Computed values

Compound	Space group	System	measured	Theory	Remark	Surface formation energy [J m-2]
Al2InP3	P3m1, trigonal	(11-20) surface, 6.0 Å film	-	PBE	-	0.79
In2AlPAs2	Cm	(010) surface, 8.4 Å film	-	MACE-MPA-0 (machine-learned potential)	-	0.53
ordered W0.5Mo0.5GeSi	Amm2, orthorhombic	(010) surface, 4.6 Å film	-	r²SCAN+SOC	doubtful: it includes the strain energy of another functional's geometry	1.95
Ta	Im-3m	(110) surface, 21.1 Å film	Ta (Im-3m): mean surface energy 2.5 J/m² (solid-vapor, at the melting point)	MACE-MPA-0 (machine-learned potential)	-	2.21
wurtzite ZnO	P63mc	(11-20) surface, 6.6 Å film	-	MACE-MPA-0+D3(BJ) (machine-learned potential)	-	1.24
Cu3Ni2	C2/m, monoclinic	(100) surface, 7.2 Å film	-	r²SCAN+rVV10	doubtful: it includes the strain energy of another functional's geometry	2.61
SnTiS4	Imma, orthorhombic	(110) surface, 7.6 Å film	-	r2SCAN	doubtful: it includes the strain energy of another functional's geometry	0.37
hexagonal sodium antimonide	P6_3/mmc, hexagonal	(0001) surface, 9.5 Å film	-	MACE-MPA-0 (machine-learned potential)	-	0.25